Simulation summary

Task: estimate the EAM (force field) result for NiCu4 (P42/m).
Answer: incompressibility 134 GPa

Task: estimate the rigid-ion Morse (force field) result for SrZn7O8 (P3m1).
Answer: incompressibility 123 GPa